According to PBE, As1 Ga1 has a bulk modulus of 60 GPa. Measurements on it find a bulk modulus of 75.3 GPa (293 K).